Calculated properties

r²SCAN+rVV10 run on PbN3Br (No. 62), substitutional carbon impurity at the nitrogen site (C_N) (site 3 of 3), 1 in 24 finished: substitution energy E_sub = 2.46 eV
DFT (PBEsol) run on β-ZnCePO, substitutional nitrogen impurity at the oxygen site (N_O), 1 in 8 finished: substitution energy E_sub = 2.87 eV